Calculated properties

Q: What does PBEsol give for tetragonal GeSi2 (space group I-4m2) (remark: without LO-TO splitting)?
A: The top zone-centre optical mode is 478 cm⁻¹.